r2SCAN+rVV10 gives monoclinic MgBe2H6 [C2/c] a modulus of rigidity of 26 GPa and a modulus of elasticity of 63 GPa. r2SCAN+U+rVV10 predicts that cubic Ho2V2O7 [Fd-3m] has a bulk modulus K of 222 GPa.